Computed values

single Ir adatom at a close-packed step on vicinal Cu(100) by r2SCAN+rVV10 (remark: this method missed its lab check on metal adatoms; one such structure, met by chance) -> adsorption energy from the free atom, once it has entered or rearranged the surface -6.385 eV